| compound | symmetry | functional | remark | energy of mixing from CaAl4 and CaGa4 in the I4/mmm structure [meV/atom] |
|---|---|---|---|---|
| Ca2AlGa7 | C222 | optB88-vdW | doubtful: it includes the strain energy of another functional's geometry | -10.13 |
| Ca2Al7Ga | C222 | DFT (r2SCAN) | doubtful: the cell and its end members may not have kept one structure | 7.895 |
| orthorhombic ordered CaAl1.5Ga2.5 | No. 21 | optB88-vdW | doubtful: it includes the strain energy of another functional's geometry | -43.35 |